Calculated properties

Within r2SCAN+D3(BJ), a two-dimensional structure of HfSSe3Sn in #6 (1L) is found to have an electron affinity of 6.11 eV.
Within optPBE-vdW, the (11-20) face of strontium gold arsenide (SrAuAs) in #187 (8.9 Å slab) is found to have an electron affinity of 3.70 eV.
A two-dimensional structure of ClSbSe in #11 (3-layer) was studied in EV93, where its electron affinity equals 4.38 eV.
The (010) face of gallium aluminum arsenide (Ga2AlAs3) in #9 (10.4 Å slab) was studied in r2SCAN, where its electron affinity equals 3.73 eV.
Within HISS, the (010) surface of SnGeTe2 in Cm (10.7 Å film) is found to have an electron affinity of 4.12 eV.
a (11-20)-oriented BaLaNO surface in #160 (5.7 Å slab) was studied in TM, where its electron affinity equals 1.52 eV.
The (110) face of gallium aluminum phosphide (GaAl2P3) in #20 (5.2 Å slab) was studied in LDA, where its electron affinity equals 4.31 eV.
a (001)-oriented FMg2N surface in #141 (10.0 Å slab) was studied in PBEsol, where its electron affinity equals 2.34 eV.
A two-dimensional structure of GeI6Mn2 was studied in r2SCAN, where its electron affinity equals 3.47 eV.
A sheet of AuCoF6 was studied in r2SCAN, where its electron affinity equals 7.28 eV.
The (100) face of rubidium tin trichloride (RbSnCl3) in #11 (10.9 Å slab) was studied in PBEsol, where its electron affinity equals 2.82 eV.
Within r2SCAN, a (11-20)-oriented AsHg2K2Sb surface in #156 (7.0 Å slab) is found to have an electron affinity of 3.53 eV.
Within r2SCAN, the (010) surface of B4P2AsSb in Cm (6.7 Å film) is found to have an electron affinity of 4.80 eV.
The (010) face of iridium tetrafluoride (IrF4) in #43 (14.3 Å slab) was studied in PBEsol, where its electron affinity equals 7.20 eV.
The (001) face of cadmium diarsenide (CdAs2) in #92 (20.6 Å slab) was studied in HSE06, where its electron affinity equals 3.24 eV.
The (010) surface of lithium azide (LiN3) in C2/m (6.6 Å film) was studied in HSE06, where its electron affinity equals 1.23 eV.
A two-dimensional structure of Sb6SeTe8 in #12 (2-layer) was studied in HISS, where its electron affinity equals 4.24 eV.
Within PBEsol, the (110) surface of Tl5BiTe4 in C2/m (8.8 Å film) is found to have an electron affinity of 3.68 eV.
A sheet of Hf5SSe8Te in Cm (1 layer) was studied in HSE03, where its electron affinity equals 4.84 eV.
The (010) face of magnesium beryllium telluride (MgBe2Te3) in #9 (12.6 Å slab) was studied in HSE06, where its electron affinity equals 2.97 eV.
a (001)-oriented Br2Pb3S2 surface in #12 (7.6 Å slab) was studied in sX-LDA, where its electron affinity equals 4.01 eV.
Within HSEsol, the (001) face of mercury selenide (HgSe) in #59 (6.4 Å slab) is found to have an electron affinity of 4.31 eV.
A sheet of Hf2Zr3Se10 in C2/m (1 layer) was studied in r2SCAN+D3(BJ)-ATM, where its electron affinity equals 5.08 eV.
The (101) face of lanthanum gold oxide (LaAuO) in #129 (3.5 Å slab) was studied in r2SCAN, where its electron affinity equals 2.37 eV.
The (001) surface of TeSe in P212121 (16.8 Å film) was studied in HSE12s (remark: doubtful: this k-mesh is coarse for a metal), where its electron affinity equals 4.09 eV.
The (010) face of rubidium selenide (Rb2Se5) in #12 (8.5 Å slab) was studied in r2SCAN, where its electron affinity equals 3.03 eV.
Within PBEsol, the (11-20) surface of BaSrPBr in R3m (6.8 Å film) is found to have an electron affinity of 2.39 eV.
Within SOGGA, the (010) face of calcium sulfide (Ca6S5) in #12 (6.0 Å slab) is found to have an electron affinity of 2.49 eV.
a (100)-oriented As2GaIn2Sb surface in #119 (8.6 Å slab) was studied in HSE06, where its electron affinity equals 3.83 eV.
a (100)-oriented Cd2SSe surface in #59 (7.8 Å slab) was studied in r2SCAN, where its electron affinity equals 4.77 eV.
The (100) surface of MgZn3O4 in I4/mmm (10.6 Å film) was studied in mBEEF, where its electron affinity equals 3.36 eV.
A sheet of HfZrS3Se in C2/m (5 layers) was studied in WC, where its electron affinity equals 5.36 eV.